First-principles data

Crystal; Case; Functional; Remark; Stable charge with the Fermi level at the VBM of 4H-SiC [e]; Stable charge with the Fermi level at the CBM of 4H-SiC [e]
C dangling bond (backed by three Si, a C adatom over a second-layer C) with added H near the interface of nitrided SiO2 on the polar faces of 4H-SiC; d = 0.4 Å into nitrided a-SiO2, interface 1 (4H-SiC Si face, (0001)); HISS; "one site in one model; shallow levels aren't counted; a lower structure may be missing; the defect moves or rebonds away from this site; a nearby site is lower; a lower state of another sort isn't counted"; 2; 0.00